Within r2SCAN+rVV10, H-covered amorphous InGaZnO4 (3.4 H/nm², initially bare) (surface area of 1.16 nm² per cell) (remark: a rebuilt layer, which a real surface needn't reach; from a provisional projection; one patch of a glass that a learned potential made) is found to have a mean ICOHP of the intact back bonds to Ga, In before the modification (surface O bonded to 1 H of the added atoms) of -6.58 eV and a mean ICOHP of the intact back bonds to Ga, In after the modification (surface O bonded to 1 H of the added atoms) of -4.72 eV.